Simulation summary

Q: What does DFT-HSE06 give for Ag on Ga's site in alpha-AgGaO2 (space group R-3m)?
A: The zero-phonon energy for hole capture at a centre of charge -1 is 1.24 eV, the reorganization energy for hole capture by the q = -1 defect is 0.69 eV, the mean phonon energy of the q → q + 1 hole-capture transition with q = -1 is 46 meV, the lower bound on the Huang–Rhys factor S for hole capture in charge state -1 is 14.9, the classical hole capture barrier from the configuration coordinate diagram (initial charge -1) is 0.11 eV and the free-to-bound emission peak (radiative hole capture, initial q = -1) is 0.56 eV.